DFT results

| Crystal | Symmetry | Method | Result |
|---|---|---|---|
| LaNiIrGa$_{2}$ | I-4m2 | DFT (r2SCAN) | DOS at E$_{F}$ with SOC 0.64 per eV per atom |
| NbPt$_{6}$Cu$_{5}$ | Cmmm | DFT (r2SCAN) | DOS at E$_{F}$ with SOC 0.35 per eV per atom; E$_{coh}$ (SOC) 5.06 eV/atom |
| SrPtAl | P4/nmm | DFT (r2SCAN) | DOS at E$_{F}$ with SOC 0.60 per eV per atom |
| Y$_{2}$PdSn$_{6}$ | Cmmm | DFT (r2SCAN) | DOS at E$_{F}$ with SOC 0.32 per eV per atom |
| Th$_{2}$CuSi$_{3}$ | P-6m2 | DFT (r2SCAN) | DOS at E$_{F}$ with SOC 0.37 per eV per atom |
| Ni$_{15}$Zn$_{4}$Sn | P4/mmm | DFT (r2SCAN) | DOS at E$_{F}$ with SOC 0.66 per eV per atom |
| Ta4NbSn2 | R-3m | DFT (r2SCAN) | DOS at E$_{F}$ with SOC 0.62 per eV per atom |
| Na$_{5}$Au$_{3}$ | I4/mcm | DFT (r2SCAN) | DOS at E$_{F}$ with SOC 0.30 per eV per atom |
| Pd$_{3}$Cu$_{12}$Au | P4/mmm | DFT (r2SCAN) | DOS at E$_{F}$ with SOC 0.33 per eV per atom |
| Hf$_{2}$FeCo | Fm-3m | DFT (r2SCAN) | DOS at E$_{F}$ with SOC 0.42 per eV per atom; E$_{coh}$ (SOC) 5.61 eV/atom |
| Mg$_{3}$RhAu | Cmcm | DFT (r2SCAN) | DOS at E$_{F}$ with SOC 0.36 per eV per atom |
| AgPu$_{2}$F$_{8}$ | C2/m | DFT (r2SCAN) | DOS at E$_{F}$ with SOC 0.87 per eV per atom |
| Cr$_{2}$Co$_{3}$Ir$_{3}$ | Pm | DFT (r2SCAN) | DOS at E$_{F}$ with SOC 0.61 per eV per atom; E$_{coh}$ (SOC) 5.10 eV/atom |
| Sc5Ir4Au | P4/mmm | DFT (r2SCAN) | DOS at E$_{F}$ with SOC 0.24 per eV per atom |
| ZrNiPtIn | F-43m | DFT (r2SCAN) | DOS at E$_{F}$ with SOC 0.67 per eV per atom |
| Yb$_{2}$PtGe$_{6}$ | Amm2 | DFT (r2SCAN) | DOS at E$_{F}$ with SOC 1.25 per eV per atom |